NaTlPuBr₆ (P-31c) was studied in r2SCAN+U, where its formation energy equals -1.51 eV/atom. Within HSE06 hybrid DFT, Sr₃As₂ (I-42d) is found to have a computed band gap of 0.48 eV.